Calculations on La,F-codoped polar orthorhombic HfO2 (Pca2₁) with La on 12.5% of cation sites and F on 6.25% of anion sites (fully relaxed Hf28La4O60F4 supercell, one special quasi-random structure) with HSE06 hybrid DFT (remark: not checked against measurements) yield a tr(ε∞)/3 of 4.27.
With DFT-LDA, we obtain for t-phase Hf0.5Zr0.5O2 (P42/nmc) anion-doped with Se on 6.25% of the anion sublattice (fully relaxed Hf16Zr16O60Se4 supercell, one special quasi-random structure) (remark: not checked against measurements; the tetragonal cell is distorted, and is tetragonal only on average) a tr(ε∞)/3 of 6.02.